Formula  Space group  Theory  Result
Li$_5$Sc$_2$TaO$_8$  C2, #5  r2SCAN meta-GGA  ΔE vs. competing phases 11 meV atom⁻¹
Cs2Cd6As5  R-3m  r2SCAN meta-GGA  ΔE vs. competing phases 45 meV atom⁻¹; DOS(E$_F$) 0.34 per eV per atom
LiIr$_2$Ge  Fm-3m, #225  r2SCAN meta-GGA  ΔE vs. competing phases -47 meV atom⁻¹; DOS(E$_F$) 0.21 per eV per atom
RbTh2PdAs3  P-6m2  r²SCAN+rVV10  ΔE vs. competing phases 1 meV atom⁻¹
NaTl4  C2/m  r2SCAN meta-GGA  ΔE vs. competing phases 17 meV atom⁻¹; DOS(E$_F$) 0.44 per eV per atom
KAsF6  P-1  r²SCAN+rVV10  ΔE vs. competing phases 27 meV atom⁻¹
Sr$_2$NbO$_3$N  Cc, #9  r²SCAN+rVV10  ΔE vs. competing phases 31 meV atom⁻¹
Sc$_2$Sn$_7$  Pmmn, #59  r2SCAN meta-GGA  ΔE vs. competing phases 48 meV atom⁻¹; DOS(E$_F$) 0.46 per eV per atom